[DFT (r2SCAN)] AlN₄Ti₃ (space group Pm-3m, no. 221): magnetic moment = 0.00 μB/atom